Calculated properties

| Compound | Space group | Case | Method | Result |
|---|---|---|---|---|
| Ti2Pt2GeSi | P-4m2 | +6.75% shear strain between [001] and [110] | DFT (PBEsol) | strain energy per atom 21.84 meV/atom; τ 6.104 GPa |
| layered CoLiO₂ | - | (0001) in-plane biaxial strain of +0.75% | PET-OMAD-S (machine-learned potential) | strain energy per atom 1.243 meV/atom; direction-averaged in-plane stress σ_ip (positive for tension) 3.321 GPa |
| Mg2Si | Fm-3m | -1% biaxial strain in the (110) plane | DFT-LDA | strain energy per atom 2.137 meV/atom; direction-averaged in-plane stress σ_ip (positive for tension) -1.448 GPa |
| tetragonal ordered Sn₀.₅Ge₀.₂₅Si₀.₂₅ | P-4m2, tetragonal | uniaxially strained by +1% along [001] | r2SCAN meta-GGA | strain energy per atom 0.580 meV/atom; uniaxial stress (tension positive) 0.748 GPa |
| ferroelectric NaNO₂ | - | (010) in-plane biaxial strain of -0.5% | DFT-LDA | strain energy per atom 0.126 meV/atom; direction-averaged in-plane stress σ_ip (positive for tension) -0.343 GPa |
| cubic CdF₂ | - | (001) in-plane biaxial strain of +2.4% | MS2 | strain energy per atom 8.360 meV/atom; direction-averaged in-plane stress σ_ip (positive for tension) 4.536 GPa |
| fcc Ca | - | +2% biaxial strain in (111), no Poisson relaxation | MEAM (force field) | strain energy per atom 4.379 meV/atom; direction-averaged in-plane stress σ_ip (positive for tension) 0.765 GPa |
| antifluorite Na₂Te | - | -3% strain along [001], no Poisson relaxation | DFT (PBEsol) | strain energy per atom 3.114 meV/atom; uniaxial stress (tension positive) -1.064 GPa |
| zinc blende ZnTe | - | -3.6% biaxial strain in (001), no Poisson relaxation | PET-MAD-S 1.6+D3(BJ) (machine-learned potential) | strain energy per atom 26.86 meV/atom; direction-averaged in-plane stress σ_ip (positive for tension) -4.603 GPa |
| orthorhombic SiS₂ | - | (100) in-plane biaxial strain of +1.2% | MACE-MPA-0+D3(BJ) (machine-learned potential) | strain energy per atom 1.606 meV/atom; direction-averaged in-plane stress σ_ip (positive for tension) 0.873 GPa |
| trigonal ordered Ga₀.₅Al₀.₅N | P3m1, trigonal | (11-20) in-plane biaxial strain of +2% | SevenNet-0 (machine-learned potential) | strain energy per atom 9.613 meV/atom; direction-averaged in-plane stress σ_ip (positive for tension) 6.831 GPa |
| monoclinic B₂NP | Cm, monoclinic | uniaxially strained by -1.5% along [010] | r2SCAN+D3(BJ) | strain energy per atom 3.840 meV/atom; uniaxial stress (tension positive) -8.689 GPa |
| MgO | Fm-3m | +4.5% shear strain between [001] and [110] | rigid-ion Morse (force field) | strain energy per atom 6.333 meV/atom; τ 4.735 GPa |
| α-GeTe | R3m | -1% biaxial strain in the (0001) plane | r2SCAN meta-GGA | strain energy per atom 1.673 meV/atom; direction-averaged in-plane stress σ_ip (positive for tension) -0.937 GPa |
| face-centered cubic Pt | - | (001) in-plane biaxial strain of -1.2% | EAM (force field) | strain energy per atom 3.268 meV/atom; direction-averaged in-plane stress σ_ip (positive for tension) -2.942 GPa |
| Al3BN2P2 | P-4m2 | +2.4% uniaxial strain along [001] | r2SCAN meta-GGA | strain energy per atom 3.604 meV/atom; uniaxial stress (tension positive) 3.949 GPa |